Simulation summary

substitutional nitrogen impurity (N_O) in amorphous In-Ga-Zn-O of composition In:Ga:Zn = 2:3:1, charge +1, as N bonded to an O, with O bonded to Ga at 1.91 Å, In at 2.13 Å, Zn at 2.17 Å, and N bonded to Ga at 1.98 Å, In at 2.13 Å, In at 2.28 Å / r2SCAN (remark: a learned potential made the glass) / O–N bond length: 1.529 Å / harmonic frequency of the defect's highest localized mode with the host clamped: 849 cm-1 / net Bader charge of that oxygen atom: -0.92 e / net Bader charge of that nitrogen atom: -0.92 e